First-principles data

Crystal	Symmetry	System	Functional	Remark	Result	observed
MoHfSe3Te	P3m1, no. 156	neutral Te on the Mo site, pure-element reservoirs, 24-atom supercell	PBE	doubtful: it includes the strain energy of another functional's geometry	formation energy 4.19 eV	-
Ni2MnFe	P4/mmm	(110) surface, 5.6 Å film	MEAM (force field)	-	surface energy 1.94 J/m²	-
WZrN2	P-6, no. 174	-	rSCAN	doubtful: it includes the strain energy of another functional's geometry	formation energy -1.19 eV per atom	-
RbBiO2	C2/c	(001) surface, 12.6 Å film	r2SCAN+D3(BJ)	-	ionization potential 4.47 eV	-
AlGaSb2	Pm, no. 6	neutral Sb on the Ga site (site 2 of 3), pure-element reservoirs, 24-atom supercell	LDA	doubtful	formation energy 1.77 eV	-
LiCdGa2	P2/m	neutral Li vacancy (site 2 of 2), 24-atom cell	PBEsol	doubtful: the k-mesh, or the interpolation on it, may be too coarse	density of states within about 0.4 eV of the Fermi level 0.322 states/eV per atom	-
TaNb2C3	P-3m1	Sb substituting for Nb, 1 in 8	r²SCAN	-	density of states within about 0.4 eV of the Fermi level 0.293 states/eV per atom	-
TiBr3	R-3	sheet, 2 layers	r²SCAN	-	density of states within about 0.2 eV of the Fermi level 0.738 states/eV per atom; spin polarisation near the Fermi level 100 %; largest spin moment on one atom 0.922 μB	-
niobium oxide diiodide	C2, no. 5	2D sheet, number of layers: 2	HSE06@PBE	-	electron affinity 3.89 eV	-
InSbSTe2	R3m, no. 160	substitutional As on the Te site (6-fold site), on 1 of 14 sublattice sites	LDA	-	calculated gap between filled and empty levels 0.000 eV	-
rhombohedral graphite (C)	R-3m	neutral Li interstitial, under -0.75% of biaxial strain in the (0001) plane, 32-atom cell, from the pure elements	LDA	doubtful: it includes the strain energy of another functional's geometry	formation energy -0.13 eV	-
Al5P4As	I-4, no. 82	-	MACE-MPA-0 (machine-learned potential)	-	formation energy -0.61 eV per atom	-
berndtite (tin disulfide)	P-3m1, no. 164	-	HSE06	-	calculated band gap 2.35 eV	band gap 2.2 eV (CdI2 type, berndtite)
hexagonal chromium disilicide	-	-	HSE06	-	calculated smallest direct gap 1.631 eV	smallest direct gap 0.67 eV (optical absorption)
Mo6C5	C2/m	(110) surface, 13.2 Å film	r²SCAN	-	surface energy 1.79 J/m²	-
TiHf3N4	Pm-3m, no. 221	-	r²SCAN	-	density of states within about 0.4 eV of the Fermi level 0.351 states/eV per atom	-
TiAl2	Cmmm	(010) surface, 6.0 Å film	PBEsol	-	mean distance to the nearest neighbour 2.722 Å; distance between the film's outermost nuclei 4.204 Å; shortest distance between two atoms 2.677 Å	-
tantalum pentoxide (010) surface	Cmmm, no. 65	13.1 Å thick layer	PW91	-	ionization potential 5.67 eV	-
In6P5As	P3m1, no. 156	substitutional Se on the P site (site 5 of 5), on 1 of 15 sublattice sites	PBE	-	lattice constant a 4.260 Å; lattice constant c 20.87 Å; mean distance from the doped site to its 4 nearest neighbours 2.771 Å; change in volume per atom 1.673 %	-
α-Bi2SeO5	-	-	r²SCAN	-	calculated widest gap near the Fermi level 3.207 eV; calculated gap between filled and empty levels 3.207 eV	-
cesium silver indium chloride double perovskite	Fm-3m, no. 225	-	r²SCAN	-	calculated band gap 1.58 eV	-
scheelite hafnium germanate	-	substitutional Al on the Ge site, on 1 of 4 sublattice sites	LDA	-	net spin moment of the cell 0.996 μB; largest spin moment on one atom 0.120 μB	-
VCoP2	P63/mmc, no. 194	-	MACE-MPA-0 (machine-learned potential)	-	bulk modulus 197 GPa	-
MoN	P63/mmc	neutral N vacancy, 32-atom cell	LDA	-	density of states within about 0.4 eV of the Fermi level 0.419 states/eV per atom	-
GeSiO4	F222	-	PBE	-	volume 15.3 Å³ per atom	-
BST50	I4mm, no. 107	substitutional F on the O site (6-fold site), on 1 of 18 sublattice sites	LDA	doubtful: it includes the strain energy of another functional's geometry	substitution energy -0.64 eV	-
θ-CuAl2	-	neutral Cu on the Al site, supercell of 24 atoms, under aluminum-rich conditions	PBE	-	formation energy 0.94 eV	-
fcc silver	-	-	PBE	-	lattice constant a 4.144 Å; density 10.07 g/cm³; mean distance to the nearest neighbour 2.930 Å; shortest distance between two atoms 2.930 Å	a = 4.09 Å (fcc, in calcined multiphase oxide composite powder, XRD Rietveld refinement), density 10.5 g/cm³ (pure)
V2CP MAX phase (11-20) surface	P63/mmc, no. 194	6.1 Å thick layer	PBEsol	-	work function 4.50 eV	-
InAlGa2O6	R3, no. 146	-	SCAN	doubtful: it includes the strain energy of another functional's geometry	energy of mixing from GaAlO3 and GaInO3 in the R32 structure 5.055 meV/atom	-
chalcopyrite-type zinc tin antimonide (110) surface	-	8.9 Å thick layer	PBEsol	-	ionization potential 4.52 eV	-
Pt2GeSi (010) surface	Pmc21, no. 26	12.2 Å thick layer	PBE	-	surface energy 1.58 J/m²	-